compound, space group, case, theory, remark, result
monoclinic Nb₂Mo₂CN₃(110) surface, #10, t_film = 12.7 Å, r2SCAN+rVV10, -, work function Φ 3.84 eV
monoclinic AuSn₄Sb₂(100) surface, #12, t_film = 11.9 Å, v2-sregTM, -, calculated energy gap 0.00 eV
Mn3Ge, P63/mmc, "(10-11) surface, 9.0 Å film", DFT-r2SCAN, -, net spin moment 2.84 μB/atom
tetragonal Pd₃Ni(100) surface, #139, t_film = 7.6 Å, DFT-PBEsol, -, work function Φ 5.15 eV
FeCu2Al4, I4/mmm, "(101) surface, 11.5 Å film", DFT-PBEsol, -, DOS near EF (about ±0.2 eV) 0.450 states/eV per atom
Th2Ge, I4/mcm, -, DFT-HSE06, -, DOS near EF (about ±0.2 eV) 0.490 states/eV per atom
Hf3MoS4Te2Se2, Cm, -, DFT-PBEsol, -, calculated energy gap 0.00 eV
tetragonal SrRuPF(100) surface, #129, t_film = 6.0 Å, DFT-r2SCAN, -, DOS near EF (about ±0.2 eV) 0.379 states/eV per atom
L21 CrRu₂Sn, -, -, DFT (LDA), not the ground state, net spin moment 0.51 μB/atom
cubic VMo(311) surface, #227, t_film = 11.0 Å, DFT (LDA), -, DOS near EF (about ±0.2 eV) 0.988 states/eV per atom
rhombohedral ordered YTe₀.₅S₀.₅, #160, "Se at the Te position, 1 in every 13 substituted", DFT-PBEsol, -, substitution energy -0.65 eV
orthorhombic BaTeSe, #44, "neutral Ba monovacancy (next to 3 Se and 4 Te), 36-atom supercell, referenced to the pure elements", DFT-r2SCAN, -, formation energy E_f 5.55 eV
orthorhombic ordered Sn₀.₂₅Si₀.₂₅Ge₀.₅, #26, "Nb at the Sn position (site 2 of 2), 1 in every 8 substituted", DFT-HSE06, -, calculated HOMO-LUMO energy gap ΔEHL 0.102 eV; total magnetization of the cell 1 μ_B; highest spin moment of any atom 0.909 μ_B
monoclinic ordered Hf₀.₂₅Zr₀.₅Ti₀.₂₅S₂, #3, "isolated sheet, 1-layer slab", rev-vdW-DF2, -, cleavage energy Ecl 0.34 J/m^2
tetragonal vanadyl molybdate, #85, "Sb at the vanadium position, 1 in every 4 substituted", r2SCAN+rVV10, -, length of lattice vector a 6.724 angstrom; volumetric strain based on volume per atom 6.847 %
triclinic FrSnTe₃, #2, -, r2SCAN+D3(BJ)-ATM, -, calculated energy gap 1.05 eV
monoclinic InAl₄GaTe₃Se₃, #8, -, MS1, doubtful: it includes the strain energy of another functional's geometry, mixing energy relative to InGa₅Te₃Se₃ and InAl₅Te₃Se₃ in the Cm structure -2.026 meV atom⁻¹
FeCo2, C2/m, "(110) surface, 3.4 Å film", DFT-r2SCAN, -, net spin moment 2.34 μB/atom
NbW6Mo, P4/mmm, "neutral Mo-on-W antisite (site 3 of 3), 32-atom cell, from the pure elements", vdW-DF-cx, doubtful: it includes the strain energy of another functional's geometry, formation energy E_f -0.02 eV
rhombohedral Co₂AgAl₄(112̄0) surface, #166, t_film = 5.6 Å, DFT-r2SCAN, -, net spin moment 0.38 μB/atom
tetragonal NbMoO₄, #119, "neutral antisite Mo on the Nb sublattice, 30-atom simulation cell", DFT-PBEsol, -, DOS near EF (about ±0.4 eV) 0.299 states/eV per atom
orthorhombic scandium orthovanadate, #63, -, DFT-r2SCAN, -, me* 1.17 m₀
tetragonal Rh₃Pd, #123, -, mBEEF, -, DOS near EF (about ±0.4 eV) 1.372 states/eV per atom
FePd2Ni5, I4/mmm, "neutral Fe vacancy, 32-atom cell", DFT-HSE06, "doubtful: the run may have ended in a false, metastable or unconverged electronic or spin state", DOS near EF (about ±0.4 eV) 0.344 states/eV per atom; near-EF spin polarization -30.70 %; total magnetization of the cell 30.63 μ_B; highest spin moment of any atom 3.465 μ_B
Ba₂MgAu, -, "(110) slab, around 8 Å in thickness, indices relative to the ordered structure's axes", HSE03, -, calculated energy gap 0.00 eV
hexagonal Ni₇Sn, #187, "Au at the Ni position (site 1 of 3), 1 in every 21 substituted", DFT-PBEsol, -, DOS near EF (about ±0.4 eV) 1.438 states/eV per atom; near-EF spin polarization -32.49 %; total magnetization of the cell 5.941 μ_B; highest spin moment of any atom 0.567 μ_B
MgHf2Ni2, -, "(100) film, about 7 Å thick (on the ordered crystal's own axes), with Ti for the outermost Hf", DFT-HSE06, -, calculated energy gap 0.00 eV
monoclinic Ag₂ZnSiO₄, #7, "As at the Si position, 1 in every 4 substituted", DFT-HSE06, -, substitution energy 5.26 eV
rhombohedral Rh₄NiSi₂(0001) surface, #166, t_film = 13.1 Å, DFT-HSE06, -, net spin moment 0.27 μB/atom
orthorhombic GeSeTe, #25, "isolated sheet, 2 monolayers", DFT (LDA), -, DOS near EF (about ±0.2 eV) 0.301 states/eV per atom
rhombohedral Al₇P₄As₂Sb, #160, "neutral antisite As on the Al sublattice (site 7 of 7), 56-atom supercell, referenced to the pure elements", DFT-HSE06, doubtful: it includes the strain energy of another functional's geometry, formation energy E_f 2.85 eV
ordered GaSe₀.₅S₀.₅, -, "neutral antisite Se on the Ga sublattice (next to 1 Ga, 1 S and 2 Se) in a sheet, 32-atom simulation cell", PBEsol+D3, -, total magnetization of the cell 1 μ_B; highest spin moment of any atom 0.233 μ_B